Calculated properties

With r²SCAN, we obtain for ScTi2N3 (No. 71) a phonon-limited electrical resistivity at room temperature in the lowest-resistivity direction of 17.13 μΩ cm.

Calculations on ZnSc2S4 (No. 227) with r²SCAN yield an enthalpy of formation of -1.85 eV/atom.

Calculations on Mn2FeGe3 (No. 65) with r²SCAN yield an enthalpy of formation of -0.08 eV/atom.

Calculations on NbPd2 (No. 71) with r²SCAN yield a net magnetization of 0.00 μB per atom.

Calculations on Sc3GeC (No. 221) with r2SCAN+rVV10 yield an enthalpy of formation of -0.87 eV/atom.

Calculations on the (001) surface of Ag2HgSiSe4 (I-42m) with r²SCAN yield a valence band maximum below the vacuum level of 5.08 eV.

With r2SCAN+U, we obtain for beta-MnO2 (P42/mnm) a B0 of 250 GPa. Experiment gives it a bulk modulus of 260 GPa (pyrolusite, isothermal).

With r2SCAN+rVV10, we obtain for CaBi2 (No. 63) a crystallographic density Dx of 8.30 g/cc, an energy relative to the most stable decomposition products of -15 meV/atom, a cohesive energy of 3.08 eV/atom and a density of states at the Fermi level of 0.29 per eV per atom.